{"compound": "monoclinic ordered Hf₀.₅Zr₀.₅O₂", "space_group": "Pc", "system": "Sb substitutional on Hf, polar orthorhombic phase, Hf and Zr in alternate (001) planes, charge -2, spin 1/2, about C1 symmetry, nucleus: Zr with 7 O at 2.08 to 2.29 Å, 3.33 Å from the atom with the most spin", "method": "DFT-HSE06", "remark": "hardly checked against measurements for such a metal; this charge is never the stable one; a lower, rearranged state exists; the orbital term is left out, and may be large; the isotropic part lacks core polarization", "axial hyperfine parameter b of ⁹¹Zr (defined by A∥ = a + 2b) [MHz]": -8.90}
{"compound": "alpha-quartz SiO₂", "space_group": "P3₂21", "system": "Ge substitutional on Si adjacent to a B substitutional on Si, charge 0, spin 1/2, about C1 symmetry, nucleus: Si with 4 O at 1.61 Å, 4.26 Å from the atom with the most spin", "method": "DFT-HSE06", "remark": "the isotropic part lacks core polarization", "eigenvalue of A(²⁹Si) closest to zero [MHz]": -0.02, "²⁹Si principal hyperfine coupling constant (intermediate in magnitude) [MHz]": -0.05, "silicon-29 hyperfine interaction along the principal axis of strongest coupling [MHz]": -0.85}
{"compound": "wurtzite AlN containing 41.7 at.% scandium relative to total cations", "system": "+3% biaxially strained (0001) film, disorder represented by a single Al₂₈Sc₂₀N₄₈ SQS, concerted polarization flip through the flat-layered hexagonal structure", "method": "HSE06 on r2SCAN+rVV10 geometries", "calculated band gap E_g (at the transition state) [eV]": 2.4}
{"compound": "gas-phase dissociative ionization e⁻ + ZnMe(NEt2) → Zn(NEt2)⁺ + CH3 + 2 e⁻", "method": "B2GP-PLYP-D3(BJ)//ωB97X-D3(BJ)", "remark": "not checked against measurements", "minimum energy thermochemically required for the reaction at 0 K [eV]": 10.30}
{"compound": "pristine rhodium (111) substrate", "system": "adsorbed product of the step SiH3* → SiH2* + H* (earlier: SiH4 dissociates at its bond to H), coverage 1.01 × 10¹⁴ cm⁻²", "method": "r2SCAN on r2SCAN+rVV10 geometries", "remark": "two H had left the Si atom beforehand, which the equation doesn't show; the product may have lower forms", "electron work function (EWF) with adsorbate [eV]": 5.14}
{"compound": "the reaction Ru(CH2CHCH2)2(cod)* → Ru(CH2CHCH2)(CH2CCH2)(cod)* + H* on Ru(0001)", "system": "cod: 1,5-cyclooctadiene", "method": "RPBE//rev-vdW-DF2", "remark": "it probably has a faster way to split; the reactant is unbound in this method, so this means little", "E_a from the adsorbed reactant [eV]": 1.12}
{"compound": "monoclinic (P21/c) Hf₀.₅Zr₀.₅O₂ with Gd on 6.25% and Si on 3.12% of cation sites and compensating vacancies on 1.56% of O sites", "system": "stress-free, Zr₁₅Hf₁₄Gd₂SiO₆₃ SQS supercell, one configuration", "method": "DFT-PBEsol", "remark": "not checked against measurements; 4f levels left out", "calculated band gap E_g (counting any defect levels) [eV]": 3.8}
{"compound": "P63mc phase of ZnO incorporating 2.6×10²¹ Si atoms per cm³ in place of 6.25% of its Zn atoms", "system": "periodically repeated neutral dopants, lattice constants fixed at the undoped r2SCAN values, no SOC", "method": "DFT-r2SCAN", "remark": "the same calculation in HSE06 missed its lab check", "Moss–Burstein shift from rigid-band filling of the pure host to the same electron concentration [eV]": 2.746, "rigid-band electron optical effective mass of the undoped host at equal carrier density [m0]": 0.706, "ħω_p (unscreened, undoped host in the RBA, equal electron density) [eV]": 3.22}
{"compound": "orthorhombic RbHg₂", "space_group": "Imma", "system": "crystal structure from r²SCAN, cell edges a, b, c in order of increasing length", "method": "r2SCAN + spin-orbit coupling + Boltzmann transport with a constant mean free path", "remark": "the same calculation in r2SCAN missed its lab check", "ordinary Hall coefficient R_0 at 295 K in a weak field parallel to a (negative for electron-like carriers) [×10⁻¹⁰ m³/C]": -0.568, "ordinary R_H at 295 K (H ∥ b, low-field limit, negative if electron-like) [×10⁻¹⁰ m³/C]": -4.96, "R_H (ordinary, B → 0, B ∥ c, T = 295 K, negative if electron-like) [×10⁻¹⁰ m³/C]": -0.981, "orientation-averaged normal Hall coefficient at 295 K (low field, negative for n-type conduction) [×10⁻¹⁰ m³/C]": -2.17}
{"compound": "bixbyite In₂O₃", "system": "O-site vacancy adjacent to a Mg substitutional on In, lowest formation energy configuration for each q", "method": "HSEsol", "remark": "its two charges lie on unlike sites or axes; not checked against measurements", "trap level E_t − E_v (+2/+1) [eV]": 0.12, "pressure coefficient of the (+2/+1) transition level relative to the valence band maximum [meV/GPa]": -3, "pressure dependence of the (+2/+1) level depth below E_C, d(E_C − E_T)/dP [meV/GPa]": 37}
{"compound": "gas-phase reaction Al(MeCp)(CH3)2 → Al(MeCp) + C2H6", "method": "ωB97M-V//PBE0-D3(BJ)", "remark": "not checked against measurements", "298 K enthalpy of reaction [kJ/mol]": 51.2}
{"compound": "antipolar orthorhombic (Pbca) Hf0.5Zr0.5O2 with Sb on 18.8% of the cation sites and compensating vacancies on 4.69% of the O sites", "system": "stress-free, one quasi-random Hf13Zr13Sb6O61 cell", "method": "r2SCAN+rVV10", "remark": "the antipolar phase is strongly distorted", "crystal volume per cation-sublattice site [Å3]": 34.31}
{"compound": "cubic TiN", "space_group": "Fm3̄m", "system": "freestanding [110]-oriented nanowire, 0.98 nm in diameter,, wire stoichiometry Ti₁₂N₁₂, 24 atoms in the 1D unit cell", "method": "PBEsol on rescaled r2SCAN geometries", "remark": "this method missed its lab check on elements' work functions", "work function [eV]": 4.14}
{"compound": "Si(111) terminated with 1 ML H (one per top Si atom) and loaded with 2.6 HCl/nm²", "system": "removal of one surface atom as SiCl2(g), 1.15 nm² supercell", "method": "rev-vdW-DF2//r2SCAN+rVV10", "remark": "not checked against measurements; a rebuilt layer, which a real surface needn't reach; an upper bound", "energy cost of removal at the easiest site found, with any ligands abstracted from the surface [eV]": 1.72}
{"compound": "SnO2 (P42/mnm) with Bi on 4.17% of the Sn sites (1.1×10²¹ cm⁻³)", "system": "periodic array of neutral dopants, at the undoped r2SCAN lattice, no spin-orbit coupling", "method": "TASK on r2SCAN geometries", "remark": "not checked against measurements; its carriers are neither clearly free nor bound", "calculated VBM-referenced mean energy of the in-gap impurity band (IB) for minority spin [eV]": 2.17, "calculated bottom of the in-gap minority-spin impurity band, measured from the valence band maximum [eV]": 1.81, "calculated energy above E_v of the top of the minority-spin impurity band in the band gap [eV]": 2.27, "minority-spin (↓) in-gap IB filling [%]": 0.0, "proportion of the impurity-induced minority-spin gap states residing on bismuth [%]": 32, "percentage of the dopant-induced minority-spin band in the gap residing on the atoms next to bismuth [%]": 47}
{"compound": "oxygen adatom on germanium (111) whose top-layer atoms each carry one hydrogen atom", "system": "coverage of 0.80 × 10¹⁴ cm⁻²", "method": "rev-vdW-DF2//r2SCAN+rVV10", "remark": "not checked against measurements; at best metastable, as a reacted form is lower in r2SCAN+rVV10; a bond of the surface opens", "E_ad (negative values indicate attraction to the surface) [eV]": -4.72, "E_ads (vs. ½ O₂) [eV]": -1.64}